Computed values

wurtzite GaN (P63mc), Cd on Ga's site next to a vacancy of N, charge +1, spin 1/2, about Cs symmetry, nucleus: Ga with 3 N at 1.89 Å, 3.24 Å from the atom with the most spin
functional: DFT-HSE06
remark: this charge is never the stable one; the isotropic part lacks core polarization
⁶⁹Ga A-tensor eigenvalue of least magnitude: 12.6 MHz
intermediate-magnitude principal value of the ⁶⁹Ga hyperfine tensor: -45.2 MHz
gallium-69 hyperfine parameter along the principal axis of strongest coupling: -45.2 MHz